{"compound": "kesterite-type Cu2ZnGeTe4", "system": "Cu-site Sc (site 2 of 2), 1 in every 8 substituted", "method": "vdW-DF2", "calculated E_LUMO − E_HOMO [eV]": 0.000}
{"compound": "Al2SiS", "space_group": "No. 122", "system": "Al-site Zn, 1 in every 32 substituted", "method": "HSE06", "remark": "doubtful", "calculated largest energy gap near the Fermi level [eV]": 0.753}
{"compound": "Co3Pt2Cu7", "space_group": "No. 10", "method": "MACE-MPA-0 (machine-learned potential)", "cell volume per atom [A^3/atom]": 12.5}
{"compound": "Zn3S2Te", "space_group": "No. 156", "method": "LDA", "enthalpy of formation [eV/atom]": -0.70}